crystal	space group	theory	bulk modulus [GPa]
Cd3Mg3S5Te	P3m1, #156	DFT-PBEsol	54
PtAl4Si	P4/mmm, #123	DFT-HSE06	113
CuGa3P2Se2	P-4m2, #115	DFT-PBEsol	77
WAl	Fd-3m, #227	PET-OMAD-S (machine-learned potential)	200
AgHg2Cu3	P-3m1	DFT-PBEsol	127
InPCl6	P312, #149	vdW-DF-cx	14
MoCu2	I4/mmm, #139	PET-OMat-S (machine-learned potential)	170
ordered Cd0.6Zn0.4Se0.8Te0.2	Imm2, #44	SevenNet-l3i5 (machine-learned potential)	46
MgYCu2Si2	P-3m1, #164	DFT-PBEsol	102
lithium zinc arsenide (LiZnAs)	P4/nmm, #129	PET-MAD-S 1.6 (machine-learned potential)	48
Nb5Mo3	P4/mmm	DFT-PBEsol	217
Ga7NP3As3	R3m, #160	DFT-PBEsol	82
Mo2Al	P6_3/mmc, #194	SevenNet-l3i5 (machine-learned potential)	200
MgScCuZn	F-43m, #216	DFT-PBEsol	81
SrEuPt2Ge6	Amm2, #38	DFT-r2SCAN	92
Cu2ZnSiSe2Te2	Fmm2, #42	DFT (LDA)	69